DFT results

Compound & Space group & Case & Theory & Result \\
\hline
Li₈Pd₉Pb₃ & R3̄m & - & r2SCAN meta-GGA & ρ 8.52 g/cm3; cohesive energy 3.28 eV/atom; DOS(E_F) 0.28 per eV per atom \\
Cs₂PtAs₂ & Cmcm & start: r²SCAN & GW (G0W0 from r2SCAN) & calculated energy gap 2.08 eV \\
LaDyRh₂ & Fm3̄m & - & DFT (PBE) & E_f -0.70 eV/atom \\
Ba3NbN3 & P63/m & - & r2SCAN meta-GGA & total magnetic moment per atom 0.00 μB per atom \\
Sr2CuO2F2 & Cmce & - & r2SCAN meta-GGA & average volume per atom 14.2 Å^3/atom \\
K₂LuReH₆ & Fm3̄m & - & r2SCAN+rVV10 & E_f -0.11 eV/atom \\
CdClF & P31m & - & r2SCAN meta-GGA & total magnetic moment per atom 0.00 μB per atom \\
La₂Pt₄InPb & P3̄m1 & - & r2SCAN meta-GGA & total magnetic moment per atom 0.00 μB per atom \\